Calculated properties

At the DFT (r2SCAN) level, ScTa2Co9 (space group R-3m) shows a magnetic moment of 1.16 μB/atom.
At the DFT (r2SCAN) level, Fe3Pd2Rh (space group Cmmm) shows a magnetic moment of 1.88 μB/atom.